Simulation summary

With r²SCAN+rVV10, we obtain for a shorted capacitor of tetragonal (P4mm) KNbO3 (001) between Rh(001) electrodes (16 cation planes thick, ending in NbO2 below and KO above, fcc Rh strained to fit the film, abrupt single-domain model, polarized toward the top interface, reached by spontaneous reversal from the opposite polarity, planes counted from the interface that the polarization points away from) (remark: not checked against measurements) a mean QTAIM charge of the cations in cation plane 1 of 2.57 e, a mean QTAIM charge of the cations in cation plane 2 of 0.83 e, a mean QTAIM charge of the cations in cation plane 3 of 2.84 e, a mean QTAIM charge of the cations in cation plane 4 of 0.83 e, a mean QTAIM charge of the cations in cation plane 5 of 2.85 e and a mean QTAIM charge of the cations in cation plane 6 of 0.83 e.
Calculations on the Ca_Al-Ti_Al complex in 2H-aluminum nitride (charge +1, spin 1/2, about C1 symmetry, nucleus: Al with 4 N at 1.85 to 1.90 Å, 1.9 Å from the atom with the most spin, the higher in isotropic coupling's size of 2 such) with DFT-HSE06 yield a quadrupole coupling constant C_Q(²⁷Al) of 6.47 MHz, an EFG asymmetry (V_xx − V_yy)/V_zz of 0.80, a local spin population from Voronoi analysis of -0.005 electrons, a s-orbital spin population in the atom's PAW sphere of -0.003 electrons, an atomic p spin population ρ_p (PAW sphere) of -0.006 electrons and an integrated d spin density inside the atomic PAW sphere of 0.003 electrons.
With r²SCAN+rVV10, we obtain for a 5-atom Mn cluster on bare GaAs(110) (lowest heaped or upright form) a d_min(Mn-Mn) in the cluster of 2.61 Å, a shortest bond length to surface As of 2.47 Å, a q_B(cluster) of 2.71 e, a net spin magnetisation of the cluster by Hirshfeld partitioning of 5.1 μ_B and an adhesion energy relative to the free cluster frozen in its supported geometry (positive = bound) of 8.68 eV.
Calculations on an O atom (bonded to 1 In and 3 Zn; 2.48 Å from the defect) at an O vacancy holding one H (charge -1; as H on metal; the missing O was bonded to 2 In and 2 Zn; nearest metals In at 1.7 Å, Zn at 1.9 Å, In at 2.1 Å, Zn at 2.4 Å and Ga at 3.4 Å) in non-crystalline InGaZnO4 formed by cooling at 3 kelvin per picosecond with DFT-r2SCAN (remark: such values missed their lab check; a learned potential made the glass; it may ionize in a larger cell; metals trap two of the electrons, and in HSE06 such forms are almost never as stable as charge +1) yield a C_Q(¹⁷O) of -3.46 MHz and an electric-field-gradient (EFG) asymmetry η of 0.72.